Calculated properties

[rev-vdW-DF2] amorphous InGaZnO4 with 6.9 OH per nm², band of the symmetric C-H stretch of CH3 bonded to C (2 modes per cell) at the reacting site before the step O-SiH2(NEt2)* + H2O → O-SiH2(OH)* + HNEt2 (earlier: SiH2(NEt2)2 binds at O-H and loses NEt2 as HNEt2), 1.2 nm² cell (remark: not checked against measurements; one small patch, and a learned potential made the glass): infrared intensity (per cell, field normal to the surface) = 9.3 km/mol
[GGA-PBEsol] α-Al2O3(0001) (hydroxylated, bridging OH: 15.3 nm⁻²), band of the symmetric N-C stretch of CH3 bonded to N (mixed with the bend of OH bonded to two Al; rock of CH3 bonded to N; one mode per cell) at the reacting site after the step O-H* + SiMe2(NMe2)2 → O-SiMe2(NMe2)* + HNMe2, in-plane cell area of 1.4 nm² (remark: not checked against measurements; the product may have lower forms; rough, from few k-points): infrared intensity (per cell, summed over both in-plane directions) = 38 km/mol
[GGA-PBEsol] O-covered Mo(110) (2×1, 0.5 ML, threefold hollows), band of the O-H stretch of OH bonded to three Mo (one mode per cell) at the reacting site after the step H2O → OH* + H* (H2O dissociates at a bond to H), in-plane cell area of 1.1 nm² (remark: not checked against measurements; the product may have lower forms): infrared intensity (per cell, field normal to the surface) = 39 km/mol
[GGA-PBEsol] alpha-cristobalite SiO2 (101) surface carrying 4.9 × 10¹⁴ single silanols/cm², band of the rock of CH3 bonded to N (mixed with the antisymmetric deformation of CH3 bonded to N; the highest in wavenumber of 3 such; 3 modes per cell) at the reacting site after the step O-H* + HfCp(NMe2)3 → O-Hf(NMe2)3* + CpH, in-plane cell area of 1.6 nm² (remark: not checked against measurements; the product may have lower forms; rough, from few k-points): infrared intensity (per cell, summed over both in-plane directions) = 100 km/mol
[GGA-PBEsol] Si(100)-(2×1) with the dangling bond of each dimer atom saturated by H, band of the C-C stretch of CH3 bonded to C (mixed with the N-C stretch of CH2 bonded to C and N; the 3rd highest in wavenumber of 3 such; 2 modes per cell) at the reacting site after the step Si-H* + Hf(NEtMe)4 → Si-Hf(NEtMe)3* + HNEtMe, in-plane cell area of 1.2 nm² (remark: not checked against measurements; the product may have lower forms; rough, from few k-points): infrared intensity (per cell, summed over both in-plane directions) = 82 km/mol
[GGA-PBEsol] fluorinated monoclinic HfO2(-111), with 18.3 F per nm², band of the Hf-F stretch of F bonded to two Hf (mixed with the antisymmetric Hf-F stretch of F bonded to three Hf; the higher in wavenumber of 2 such; 9 modes per cell), in-plane cell area of 1.3 nm² (remark: not checked against measurements): infrared intensity (per cell, field normal to the surface) = 53 km/mol
[GGA-PBEsol] (0001)-oriented β-Si3N4 with 6.0 NH2 and 6.0 NH surface species per nm², band of the N-H stretch of weakly hydrogen-bonded NH bonded to Hf and Si (one mode per cell) at the reacting site after the step N-Hf(NH2)(NEtMe)2* + NH3 → N-Hf(NH2)2(NEtMe)* + HNEtMe (earlier: Hf(NEtMe)4 binds at N-H and loses NEtMe as HNEtMe, then NH3 replaces the grafted group's NEtMe with NH2, releasing HNEtMe), in-plane cell area of 1.5 nm² (remark: not checked against measurements; the product may have lower forms): infrared intensity (per cell, field normal to the surface) = 3.8 km/mol
[r²SCAN+rVV10] clean Ru(0001) surface, band of the antisymmetric deformation of CH3 bonded to N (mixed with the umbrella of CH3 bonded to N; the higher in wavenumber of 2 such; 2 modes per cell) at the reacting site before the step NMe2* + H* → HNMe2 (earlier: HNMe2 dissociates at a bond to H), in-plane cell area of 1.0 nm² (remark: not checked against measurements): infrared intensity (per cell, field normal to the surface) = 4.5 km/mol
[rev-vdW-DF2] clean Al(111) surface, band of the C-O stretch of CO bonded to Mo (the higher in wavenumber of 2 such; one mode per cell) at the reacting site after the step Mo(CO)6 → Mo(CO)5* + CO*, in-plane cell area of 1.1 nm² (remark: not checked against measurements; the product may have lower forms): infrared intensity (per cell, field normal to the surface) = 810 km/mol
[GGA-PBEsol] otherwise hydrogen-terminated Ge(110) surface, band of the rock of GeH3 bonded to Ge (2 modes per cell) at the reacting site after the step GeH4(g) → GeH3* + H* (at two bonded surface atoms (bare Ge and bare Ge)), in-plane cell area of 1.4 nm² (remark: not checked against measurements; the product may have lower forms): infrared intensity (per cell, field normal to the surface) = 1.4 km/mol